HSE06 on r²SCAN geometries gives calcium interstitial at the 30° Shockley partial in silicon (Si) in Fd$\bar{3}$m (Burgers vector 1/6⟨112⟩, line along ⟨110⟩, glide plane (111), core structure: glide set, with its core atoms paired along the line, one defect per 15.4 Å of line) (remark: the same calculation in r2SCAN missed its lab check) a defect–dislocation binding energy for q = +2, positive for attraction of 2.52 eV. RPBE on PBEsol geometries gives Ta-site W impurity at the mixed dislocation (b = 1/2⟨111⟩, character angle 71°) in tantalum (Ta) in Im$\bar{3}$m (Burgers vector 1/2⟨111⟩, line along ⟨111⟩, glide plane (110), one defect per 8.5 Å of line) (remark: the same calculation in r2SCAN missed its lab check) a defect–dislocation binding energy, positive for attraction of 0.09 eV.